| crystal | space group | theory | range-separation parameter μ [Å⁻¹] |
|---|---|---|---|
| Sr2H3(NH2) | #44 | a fit to the RPA's screening (on r2SCAN's bands) | 1.13 |
| NaBeP | #187 | a fit to the RPA's screening (on r2SCAN's bands) | 1.16 |
| Cs2SiSe4 | #12 | a fit to the RPA's screening (on r2SCAN's bands) | 1.16 |
| calcite-type AlBO3 | R-3c | a fit to the RPA's screening (on r2SCAN's bands) | 1.55 |
| Ra2CaI6 | #189 | a fit to the RPA's screening (on r2SCAN's bands) | 1.20 |
| antimony selenoiodide (SbSeI) | #62 | a fit to the RPA's screening (on r2SCAN's bands) | 1.18 |
| In2Po2Te | #44 | a fit to the RPA's screening (on r2SCAN's bands) | 1.11 |
| TlInI2 | #38 | a fit to the RPA's screening (on r2SCAN's bands) | 1.13 |
| Hg4OF2 | #122 | a fit to the RPA's screening (on r2SCAN's bands) | 1.25 |
| lanthanum oxyfluoride (LaOF) | #189 | a fit to the RPA's screening (on r2SCAN's bands) | 1.45 |
| Li3Al2H8(BH4) | P1 | a fit to the RPA's screening (on r2SCAN's bands) | 1.12 |
| Cs2ZnPb | Cmcm | a fit to the RPA's screening (on r2SCAN's bands) | 1.03 |
| germylrubidium (RbGeH3) | #11 | a fit to the RPA's screening (on r2SCAN's bands) | 1.12 |
| elpasolite dipotassium sodium hexafluoroaluminate | - | a fit to the RPA's screening (on r2SCAN's bands) | 1.51 |
| Ba2HfSnO6 | #225 | a fit to the RPA's screening (on r2SCAN's bands) | 1.46 |
| Cs2HgSnTe4 | #121 | a fit to the RPA's screening (on r2SCAN's bands) | 1.13 |
| ZnAl2Sb2Te | #44 | a fit to the RPA's screening (on r2SCAN's bands) | 1.14 |
| BaAl4S7 | Cmm2 | a fit to the RPA's screening (on r2SCAN's bands) | 1.25 |
| alpha-tin monoselenide | #62 | a fit to the RPA's screening (on r2SCAN's bands) | 1.20 |
| MgZnBe2Se4 | #82 | a fit to the RPA's screening (on r2SCAN's bands) | 1.22 |
| germanium(II) chloride (GeCl2) | #62 | a fit to the RPA's screening (on r2SCAN's bands) | 1.24 |
| Na3BP2 | #15 | a fit to the RPA's screening (on r2SCAN's bands) | 1.07 |
| Rb2AgAs | #63 | a fit to the RPA's screening (on r2SCAN's bands) | 1.13 |
| CsSiI3 | R3m | a fit to the RPA's screening (on r2SCAN's bands) | 1.07 |